Crystal & Space group & Theory & Remark & Result \\
\hline
hexagonal AsFr2K & P63/mmc & r²SCAN+rVV10 shifted to the HSE06 gap & - & calculated excess of the optical onset over the energy gap 0.36 eV; direct absorption onset at α = 10 μm⁻¹ 1.59 eV; direct contribution to the absorption coefficient at 589 nm 24 per μm; ideal solar cell efficiency for a 0.5 μm thick absorber with direct absorption only 4.6 % \\
tetragonal PtSc2Sn & P4/mmm & r²SCAN & - & orbital-resolved DOS at EF for Sc 3d (eV⁻¹ per Sc atom) 0.57; orbital-resolved DOS at EF for Pt 5d (eV⁻¹ per Pt atom) 0.19; orbital-resolved DOS at EF for Sn 5s (eV⁻¹ per Sn atom) 0.033; orbital-resolved DOS at EF for Sn 5p (eV⁻¹ per Sn atom) 0.17 \\
RbTl3I4 & Cmmm & r²SCAN+rVV10 & - & shortest Tl–I distance 3.47 Å; shortest Rb–I distance 3.57 Å \\
Tl3LaTm2Te6 & C2/m & HSE & 4f levels left out & calculated minimum direct band gap 1.64 eV; calculated E_gap with SO coupling 0.98 eV; calculated direct band gap with SOC 1.43 eV \\
hexagonal BrF2Na & P63/mmc & r²SCAN & - & hole effective mass mh* in the (001) plane 1.9 m_0; c-axis hole mass mh,c 14 m_0 \\
tetragonal Ba2Sn2Sr & P4/mbm & r²SCAN & - & number of 5p electrons per barium atom in filled states 6.0; occupied Ba 5p band center relative to the Fermi level -13.79 eV; number of 5s electrons per tin atom in filled states 1.7; occupied Sn 5s band center relative to the Fermi level -6.49 eV; number of 5p electrons per tin atom in filled states 3.8; occupied Sn 5p band center relative to the Fermi level -1.07 eV \\
orthorhombic Hf2NSnZr & Cmcm & r²SCAN & - & magnitude of the Zr quadrupole coupling constant 56.1 MHz; highest-frequency Zr NQR line 16.8 MHz; principal EFG component Vzz at the Sn site 12.9 ×10²¹ V/m²; Sn quadrupolar asymmetry parameter ηQ 0.33; principal EFG component Vzz at the N site -0.88 ×10²¹ V/m²; N quadrupolar asymmetry parameter ηQ 0.93 \\
monoclinic Ge4InNi2Tm4 & C2/m & r²SCAN & metallic, and in good metals electrons carry most of the heat & Pugh's ductility index (B/G) 1.59; compressional wave velocity 4.42 km s⁻¹; speed of sound (transverse waves) 2.59 km s⁻¹; average sound speed v_avg 2.87 km s⁻¹; Debye temperature (ΘD) 320 K; minimum lattice thermal conductivity 0.75 W m-1 K-1 \\
cubic Ba4Bi3FeO12 & Im-3m & r²SCAN+U & - & principal EFG component Vzz at the Ba site -5.26 ×10²¹ V/m²; Ba quadrupolar asymmetry parameter ηQ 0.00; magnitude of the Ba quadrupole coupling constant 30.0 MHz; highest-frequency Ba NQR line 15.0 MHz; principal EFG component Vzz at the Bi site -2.02 ×10²¹ V/m²; Bi quadrupolar asymmetry parameter ηQ 0.00 \\
tetragonal AlMg2Zr & P4/mmm & r²SCAN & - & mean Bader atomic volume of magnesium 7.9 Å3; mean Bader atomic volume of zirconium 27.2 Å3; mean Bader atomic volume of aluminum 34.2 Å3 \\
tetragonal InSn2Te4 & I-42d & r²SCAN+rVV10 & - & orbital-resolved DOS at EF for In 5s (eV⁻¹ per In atom) 0.023; orbital-resolved DOS at EF for In 5p (eV⁻¹ per In atom) 0.035; orbital-resolved DOS at EF for Sn 5s (eV⁻¹ per Sn atom) 0.23; orbital-resolved DOS at EF for Sn 5p (eV⁻¹ per Sn atom) 0.080; orbital-resolved DOS at EF for Te 5s (eV⁻¹ per Te atom) 0.007; orbital-resolved DOS at EF for Te 5p (eV⁻¹ per Te atom) 0.31 \\
Sr2BiCuO6 & C2/m & r²SCAN with spin–orbit coupling & - & spin-orbit-induced spin splitting in the valence band 0.00 meV; valence-band spin-splitting coefficient α 0.00 eV Å; conduction-electron spin splitting 0.00 meV; linear spin-splitting coefficient of the conduction band 0.00 eV Å \\
monoclinic AsO2V & C2/m & r²SCAN+U & - & E_form -1.65 eV per atom \\
triclinic Lu3O24Y13 & P1 & r²SCAN & - & hole effective mass along a direction 17° from [101] 4.3 m_0; hole effective mass along a direction 19° from [10−1] 9.7 m_0; hole mass 10° off the (010) normal 20 m_0 \\
C39H31NO4S & P1 & r²SCAN+rVV10 & - & mean Bader atomic volume of carbon 10.7 Å3; mean Bader atomic volume of hydrogen 6.8 Å3; mean Bader atomic volume of oxygen 16.8 Å3; mean Bader atomic volume of nitrogen 10.8 Å3; mean Bader atomic volume of sulfur 5.6 Å3 \\
C14H8AsF8N3S & C2/c & r²SCAN+rVV10 & - & mean Bader atomic volume of carbon 10.1 Å3; mean Bader atomic volume of hydrogen 5.9 Å3; mean Bader atomic volume of arsenic 5.0 Å3; mean Bader atomic volume of nitrogen 16.3 Å3; mean Bader atomic volume of sulfur 16.2 Å3; mean Bader atomic volume of fluorine 15.2 Å3 \\